tetragonal Y3Pt12Ga in P4/mmm, No. 123, neutral platinum self-interstitial, 32-atom cell, from the pure elements / PET-OMat-S (machine-learned potential) / energy of formation: 3.28 eV